DFT results

formula; space group; method; result; experiment
Li2CuTaTe4; P-42m, No. 111; GGA-PBEsol; "ρ 5.188 g/cc; average nearest-neighbor distance 2.626 Å; a-axis length 6.499 Å; c-axis length 5.826 Å; Li–neighbour distance averaged over the 4 closest atoms 2.751 Å"; -
ordered Sr0.5Ca1.5Si0.25Ge0.75; Pm, No. 6; HSE; "ρ 3.102 g/cc; average nearest-neighbor distance 3.073 Å; a-axis length 7.934 Å; unit-cell edge length b 4.902 Å; c-axis length 9.107 Å; β (conventional cell) 89.99 deg"; -
BaSrSi3; Amm2, No. 38; r²SCAN; "ρ 3.926 g/cc; average nearest-neighbor distance 2.782 Å; a-axis length 4.068 Å; unit-cell edge length b 4.936 Å; c-axis length 26.05 Å; Sr–neighbour distance averaged over the 7 closest atoms 3.371 Å"; -
Cs2AgCuBrCl5; Fmm2, No. 42; r²SCAN; "ρ 4.092 g/cc; average nearest-neighbor distance 2.578 Å; a-axis length 10.37 Å; unit-cell edge length b 10.82 Å; c-axis length 10.05 Å; nearest-neighbor distance averaged over Br atoms 2.434 Å"; -
CaMg2InO; P4/mmm, No. 123; r²SCAN; "ρ 3.928 g/cc; average nearest-neighbor distance 2.423 Å; a-axis length 4.408 Å; c-axis length 4.775 Å; Ca–neighbour distance averaged over the 2 closest atoms 2.387 Å; Mg–neighbour distance averaged over the 2 closest atoms 2.204 Å"; -
ordered Ba0.5Sr0.5FeRhP2; C222, No. 21; r²SCAN; "ρ 6.054 g/cc; average nearest-neighbor distance 2.475 Å; a-axis length 5.469 Å; unit-cell edge length b 12.22 Å; c-axis length 5.469 Å; Ba–neighbour distance averaged over the 22 closest atoms 3.608 Å"; -
silicon ditelluride; P4_12_12, No. 92; HSE; "ρ 4.604 g/cc; average nearest-neighbor distance 2.503 Å; a-axis length 6.574 Å; Si–neighbour distance averaged over the 4 closest atoms 2.526 Å"; SiTe2 (CdI2 type, P-3m1): density = 4.39 g/cm³ (pycnometry)
CsCdBrCl2; P4/mmm, No. 123; r²SCAN; "ρ 4.277 g/cc; average nearest-neighbor distance 2.882 Å; Cl–neighbour distance averaged over the 2 closest atoms 2.639 Å; Br–neighbour distance averaged over the 2 closest atoms 2.760 Å"; -
LaY3Hf3; Amm2; r²SCAN; "ρ 7.905 g/cc; average nearest-neighbor distance 3.258 Å; a-axis length 4.703 Å; unit-cell edge length b 4.707 Å; c-axis length 35.72 Å; Y–neighbour distance averaged over the 12 closest atoms 3.515 Å"; -
Pt8CoAuZn6; Cmmm; r²SCAN; "ρ 15.84 g/cc; average nearest-neighbor distance 2.663 Å; a-axis length 5.688 Å; unit-cell edge length b 14.32 Å; c-axis length 5.688 Å; Au–neighbour distance averaged over the 12 closest atoms 2.783 Å"; -
Ti4C2SnPb; P2/m, No. 10; r²SCAN; "ρ 7.292 g/cc; average nearest-neighbor distance 2.358 Å; a-axis length 5.546 Å; unit-cell edge length b 3.199 Å; c-axis length 7.192 Å; β (conventional cell) 104.9 deg"; -
ordered Pd5Se0.5S0.5; P-1, No. 2; r²SCAN; "ρ 10.75 g/cc; average nearest-neighbor distance 2.483 Å; a-axis length 5.035 Å; unit-cell edge length b 5.337 Å; c-axis length 6.976 Å; Se–neighbour distance averaged over the 8 closest atoms 2.599 Å"; -